{"compound": "Rb2MgMnF6", "space_group": "#225", "system": "spins antiparallel between neighbouring (111) planes", "method": "PBEsol", "net magnetic moment [μB per atom]": 0.00}
{"compound": "ZnSnP14", "space_group": "Pnma", "system": "-1.5% uniaxial strain along [010]", "method": "r2SCAN", "volume [Å³ per atom]": 21.0}
{"compound": "MnIr3Al2", "space_group": "#164", "system": "90° spiral magnetic order", "method": "LDA", "remark": "doubtful", "energy relative to the parallel start [meV per Mn atom]": 51.81}
{"compound": "cubic Laves phase LaAl2", "space_group": "Fd-3m", "method": "SevenNet-l3i5 (machine-learned potential)", "shear modulus (Hill average) [GPa]": 14.86, "Young's modulus (Hill average) [GPa]": 41.40, "elastic constant C11 [GPa]": 100.6, "elastic constant C12 [GPa]": 46.36, "elastic constant C44 [GPa]": 9.71, "Poisson's ratio (Hill average)": 0.393, "observed": "C11 = 144 GPa"}
{"compound": "PtRh4", "space_group": "#87", "method": "SevenNet-0 (machine-learned potential)", "bulk modulus [GPa]": 250}
{"compound": "TaMoCo5Cu", "space_group": "#123", "method": "PBEsol", "bulk modulus [GPa]": 266}
{"compound": "RePd5", "space_group": "#65", "system": "-1.2% (001) biaxial strain", "method": "HSE06", "volume [Å³ per atom]": 14.5}
{"compound": "Co4NiPt4Cu", "space_group": "#8", "method": "HSE06", "calculated band gap [eV]": 0.00}
{"compound": "Ti3Cu", "space_group": "#221", "method": "BLYP", "formation energy [eV per atom]": 0.00}
{"compound": "CaPdPO6", "space_group": "P312", "system": "on the lattice of BaPdPO6", "method": "PBEsol", "shear modulus (Hill average) [GPa]": 26.53, "Young's modulus (Hill average) [GPa]": 68.63, "elastic constant C11 [GPa]": 195.7, "elastic constant C12 [GPa]": 69.33, "elastic constant C13 [GPa]": -3.24, "elastic constant C33 [GPa]": 72.33}
{"compound": "MgPb3S2Se2", "space_group": "R3m", "method": "r2SCAN", "volume [Å³ per atom]": 25.7}
{"compound": "MnC18N5H16O4", "space_group": "P-1", "system": "+4.5% uniaxial strain along [001]", "method": "r²SCAN+rVV10", "lattice constant c [Å]": 12.28, "density [g/cm³]": 1.644, "mean distance to the nearest neighbour [Å]": 1.176, "shortest distance from O to its first shell of neighbours [Å]": 1.310, "longest distance from O to its first shell of neighbours [Å]": 1.462}
{"compound": "CaSbAsO6", "space_group": "#149", "method": "PBEsol", "shear modulus (Hill average) [GPa]": 59.10, "Young's modulus (Hill average) [GPa]": 151.2, "elastic constant C11 [GPa]": 272.4, "elastic constant C12 [GPa]": 120.5, "elastic constant C13 [GPa]": 56.45}
{"compound": "Sc4ZrS", "space_group": "C2/c", "system": "at 0.5 GPa", "method": "PET-MAD-S 1.6 (machine-learned potential)", "volume [Å³ per atom]": 23.1}
{"compound": "Mn5Ga2Sn", "space_group": "#119", "method": "HSE06", "remark": "not the ground state", "formation energy [eV per atom]": -0.03}
{"compound": "MoC", "space_group": "F-43m", "method": "PBEsol", "volume [Å³ per atom]": 12.5}